First-principles data

formula  symmetry  case  method  remark  result
inverse perovskite Ca3NTl  -  -  PBE  -  formation energy per atom -0.63 eV/atom
B2 RhAl  -  under 1.5 GPa  r2SCAN  -  volume 13.1 Å3/atom
NiCuSn  No. 156  -  r2SCAN  without LO-TO splitting  top zone-centre optical mode 223 1/cm
cubic perovskite CsCaF3  No. 221  under 4 GPa  WC  -  volume 17.0 Å3/atom